First-principles data

α-cristobalite SiO2(101) surface with 4.9 single silanol groups per nm², surface O atom (bonded to H and Si, and to Ru of the adsorbate; level with the adsorbate-free surface's top heavy atom) beside the adsorbed product of the step O-H* + RuCp2 → O-Ru(C5H5)* + CpH, adsorbate coverage of 0.61 per nm² by r2SCAN on r2SCAN+rVV10 geometries (remark: the product may have lower forms) → Bader atomic charge q(O) in the electronic ground state -1.42 e, Bader atomic charge q(O) in the core-hole final state, hole charge counted -0.89 e